formula & symmetry & system & functional & remark & largest local spin magnetic moment μ_spin [μ_B] \\
\hline
RhKF6 & R-3m & - & DFT (r2SCAN) & - & 1.258 \\
Y2ZnMnO6 & C2/m & - & optB86b-vdW+U & - & 3.058 \\
EuFCl & P4/nmm & - & DFT-PBEsol & - & 6.787 \\
double perovskite Ca2FeOsO6 & P21/c & (010) surface, 8.3 Å film & hybrid DFT (HSE06) & doubtful & 4.177 \\